HSE06 on r2SCAN geometries run on ZnO (P63mc) at a doping level of 1.2×10²¹ cm⁻³ (2.78% substitution of Zn by P), neutral dopant superlattice, lattice fixed at the undoped r2SCAN value, C_s site, without SOC (remark: not checked against measurements; another form is close in energy, and other methods may prefer it; one dopant per cell can't show mixed charge states) finished: number of free electrons per dopant = 1
LAK on r2SCAN geometries run on amorphous In-Ga-Zn oxide (In:Ga:Zn = 1:4:1), O atom (bonded to 1 In and 2 Ga; 2.87 Å from the defect) at an O vacancy holding one H (charge +1; as H on metal; the missing O was bonded to 1 In, 1 Ga and 1 Zn; nearest metals Ga at 1.9 Å, In at 2.1 Å, Zn at 2.2 Å, Ga at 3.5 Å and Zn at 3.6 Å) (remark: such values missed their lab check; a learned potential made the glass) finished: quadrupole coupling C_Q of ¹⁷O = 6.39 MHz
HSE06-D3(BJ)//r2SCAN+rVV10 run on H-passivated Si(100)-(2×1), each dimer atom bonded to one H, reaction Si-H* + Ni(iPr-amd)2 → Si-Ni(iPr-amd)* + HiPr-amd (ligand exchange on a hydrogen-ended surface; iPr-amd = N,N'-diisopropylacetamidinato), slab model with a 1.18 nm² lateral cell (remark: not checked against measurements; a lower path may exist; a spin crossing wasn't calculated; crowded by its periodic images) finished: activation barrier (from the adsorbed state) = 0.74 eV, transition-state energy (relative to the separated reactants) = -0.32 eV, reverse barrier (from the adsorbed products) = 1.05 eV
r²SCAN run on non-crystalline Ga-Zn oxide of metal composition Ga:Zn = 5:1, O atom (bonded to 1 Ga and 2 Zn; 3.30 Å from the defect) at interstitial H (charge -1; as a hydroxyl; nearest metals Ga at 2.5 Å, Ga at 2.5 Å, Ga at 2.5 Å, Zn at 2.6 Å and Ga at 3.2 Å) (remark: not checked against measurements; a learned potential made the glass; metals trap two of the electrons; without the cell's charged background, about 0.2 eV higher per unit of positive charge; with the core hole its sign may differ) finished: initial-state O 1s binding-energy shift (relative to its element's mean in the defect-free film) = -0.55 eV, initial-state O 1s binding-energy shift (relative to the same atom without the defect) = 0.03 eV
r2SCAN+rVV10 run on single Co adatom on one layer of pseudomorphic Zn on Cu(100) (remark: the added element's arrangement is assumed) finished: distance to the nearest Zn atom (at the easiest hop's saddle) = 2.34 Å, height above the clean surface's outermost atom (at the easiest hop's saddle) = 1.85 Å, Bader charge (at the easiest hop's saddle) = 0.05 e, magnitude of its Hirshfeld spin moment (at the easiest hop's saddle) = 2.05 μB
LAK on r2SCAN geometries run on Mg-doped GaAlAs2 (P-4m2, 6.25% of Ga sites substituted, 6.8×10²⁰ cm⁻³), ordered-alloy model without spin-orbit coupling, periodic arrangement of neutral dopant atoms, undoped bulk r2SCAN cell dimensions (remark: not checked against measurements) finished: shift of the valence band edge on doping (aligned at the host's cores) = 0.059 eV, spectral weight kept by the valence band edge = 97 %, share of the valence band edge on Mg = 0.5 %, shift of the conduction band edge on doping (aligned at the host's cores) = 0.062 eV, spectral weight kept by the conduction band edge = 82 %, share of the conduction band edge on Mg = 0.1 %
RPBE on rescaled r2SCAN geometries run on TiSi2 (Fddd), free-standing (001) nanofilm (thickness 2.98 nm), a < b < c setting, 14 atomic layers thick, ordered H adlayer on the top surface at 5.1 atoms/nm², T = 300 K, transport along [1-10] (remark: not checked against measurements) finished: ballistic conductance per width = 17.6 G₀/nm, ballistic conductance per cross-sectional area = 0.451 ×10¹⁵ S/m², ratio to the bulk's ballistic conductance per area = 0.736, ratio to the bulk's conductivity (at the same constant relaxation time) = 0.540, ratio to the clean film's ballistic conductance (along the same crystal direction) = 0.963
binary-encounter-Bethe (BEB) theory on Hartree-Fock orbitals with an ωB97M-V threshold run on gaseous GeCl3(hfac), name: trichloro(hexafluoroacetylacetonato)germane (remark: not checked against measurements) finished: total electron-impact ionization cross section at 12 eV = 0.136 Å², total electron-impact ionization cross section at 15 eV = 1.12 Å², total electron-impact ionization cross section at 20 eV = 4.76 Å², total electron-impact ionization cross section at 30 eV = 12.5 Å², total electron-impact ionization cross section at 50 eV = 20.9 Å², total electron-impact ionization cross section at 70 eV = 24.0 Å²